Calculated properties

[HISS] interstitial C near the SiO2/4H-SiC interfaces on both polar faces (model 3), position 0.6 Å inside a-SiO2 from interface 2, SiO2 on the (000-1) C face of 4H-SiC, charge state +2: 1 C + 1 O, charge state -2: 1 C + 1 H + 1 O + 1 Si (remark: one site in one model; a metastable level in HSE06; includes a wider rearrangement of the stack; the defect moves or rebonds away from this site; the same calculation in HSE06 missed its lab check): trap energy ET − EV for the -1/-2 transition, with EV of 4H-SiC = 3.49 eV
[HISS] O_i near the Al2O3/4H-SiC(0001) interface, 0.4 Å into the amorphous Al2O3 from interface 2, the C face, (000-1), of 4H-SiC against Al2O3, bonded to 1 C + 2 Si at charge +2, bonded to 1 Al + 1 C at charge -2 (remark: one site in one model; a metastable level in HSE06; its depth differs with its charge; the same calculation in HSE06 missed its lab check): trap energy ET − EV for the +2/+1 transition, with EV of 4H-SiC = 1.17 eV